Computed values

r2SCAN+U run on CdCoPu2O8 (Cmmm, no. 65) finished: 5f orbital population per Pu atom (occupied states) = 4.7, occupied Pu 5f band center relative to the valence band maximum = -2.04 eV, 2p orbital population per O atom (occupied states) = 4.6, occupied O 2p band center relative to the valence band maximum = -2.85 eV
r²SCAN run on Fe4Ni5Pt3 (P-1, no. 2) finished: NN Fe–Ni separation = 2.48 Å, NN Fe–Pt separation = 2.53 Å